DFT results

Compound	Symmetry	Case	Theory	Result
FeRhSi	P4/nmm	-	r²SCAN with spin–orbit coupling	magnetocrystalline anisotropy energy per unit volume -0.093 MJ/m³; magnetic anisotropy ΔE -0.022 meV per magnetic atom
UMn₂Si₂	I4/mmm	-	DFT (r2SCAN)	interband ε_2 at 3 eV 13; interband ε_2 at 5 eV 9.0
TiMn	Fd3̄m	-	DFT (r2SCAN)	bare plasma frequency ω_pl 3.90 eV; rms Fermi velocity ⟨v_F²⟩^(1/2) 3.24 ×10⁵ m/s; ρλ 11.6 ×10⁻¹⁶ Ω m²; spin polarization of the current 53 %
Ho₂OsGe₂	C2/m	-	DFT (r2SCAN)	principal EFG component V_zz at the Os site 14.3 ×10²¹ V/m²; electric field gradient asymmetry η at the osmium nucleus 0.63; abs(C_Q) for Os 297 MHz; highest NQR transition frequency for Os 158 MHz
Pt₂AuB	R3m	-	DFT (r2SCAN)	principal EFG component V_zz at the Au site -18.0 ×10²¹ V/m²; electric field gradient asymmetry η at the gold nucleus 0.00; abs(C_Q) for Au 238 MHz; highest NQR transition frequency for Au 119 MHz
Cu3TiO4	C2/m	-	r²SCAN+U	effective mass of electrons 8.00 mₑ
La₂Si₂O₇(001)/GeSe(100) interface	-	-	r²SCAN+rVV10	interfacial work of separation 0.31 J/m^2
KLiPO3F·H2O	P21/c	at 300 K	DFT (r2SCAN)	C_v-weighted anharmonic phonon linewidth as % of frequency 4.0
Ba₂InRhO₆	Fm3̄m	-	DFT (r2SCAN)	spin wave stiffness parameter D_sw 315 meV Å²; micromagnetic exchange constant 1.8 pJ/m
MnVSe₃	P2₁/m	-	DFT (r2SCAN)	mean atomic volume 21 Å^3/atom
MgIrPtB	Amm2	-	DFT (r2SCAN)	principal EFG component V_zz at the Ir site 14.5 ×10²¹ V/m²; electric field gradient asymmetry η at the iridium nucleus 0.66
Bi₁₂GeO₂₀(100)/SrIn₂O₄(001) interface	-	-	r²SCAN+rVV10	interfacial work of separation 1.19 J/m^2; interfacial dipole -0.70 eV